First-principles data

- BaSnTe2 (R-3m, no. 166): r²SCAN+rVV10 total magnetic moment per atom 0.00 μB/atom
- RhIr (Fd-3m, no. 227): r2SCAN meta-GGA total magnetic moment per atom 0.00 μB/atom
- TlPbLaF6 (P3): DFT (PBEsol) total magnetic moment per atom 0.00 μB/atom
- La4Yb (R-3m, no. 166): DFT-LDA total magnetic moment per atom 0.00 μB/atom